DFT results

formula & symmetry & system & functional & result \\
\hline
Hf$_2$GeO$_5$ & Pnma & no spin & r2SCAN+rVV10 & density 8.40 g/cm³; cohesive energy 7.08 eV/atom \\
Zn$_3$WAs$_4$ & P$\bar{1}$ & - & r2SCAN+rVV10 & density 7.36 g/cm³; energy above competing phases 111 meV/atom; cohesive energy 3.27 eV/atom; states at Fermi level 0.20 per eV per atom \\
CrWZr$_2$B$_2$N$_2$ & Amm2 & no spin & r2SCAN & density 9.05 g/cm³; cohesive energy 6.76 eV/atom; states at Fermi level 0.234 per eV per atom \\
Mg2BeB2C3 & Amm2 & - & r2SCAN+rVV10 & density 2.54 g/cm³; energy above competing phases 179 meV/atom; cohesive energy 5.42 eV/atom; states at Fermi level 0.11 per eV per atom \\